{"compound": "tetragonal Sc2TaFe", "space_group": "P4mm", "method": "r2SCAN meta-GGA", "wavelength (dip in reflectance) [nm]": 550, "reflectance (dip in reflectance) [%]": 47}
{"compound": "trigonal PdRe2O8", "space_group": "P-3", "method": "r2SCAN+rVV10 shifted to the HSE06 gap", "onset of direct absorption at 1 per μm [eV]": 3.67, "theoretical onset above band gap [eV]": 0.87, "onset of direct absorption at 10 per μm [eV]": 3.80, "direct absorption at 589 nm [per μm]": 0.00, "efficiency of an ideal solar cell 0.5 μm thick by direct absorption [%]": 0.5}
{"compound": "tetragonal Y2AgIn", "space_group": "P4/mmm", "method": "r2SCAN meta-GGA", "mean Bader basin volume (Y) [Å³]": 17.7, "mean Bader basin volume (Ag) [Å³]": 30.6, "mean Bader basin volume (In) [Å³]": 35.0}
{"compound": "hexagonal Ba4NiRhZn2", "space_group": "P-6m2", "method": "r2SCAN+rVV10", "field gradient Vzz (Ni) [×10²¹ V/m²]": 3.60, "field gradient's asymmetry (Ni)": 0.00, "quadrupole coupling size (Ni) [MHz]": 14.1, "highest NQR line (Ni) [MHz]": 7.05, "field gradient Vzz (Rh) [×10²¹ V/m²]": 7.10, "field gradient's asymmetry (Rh)": 0.00}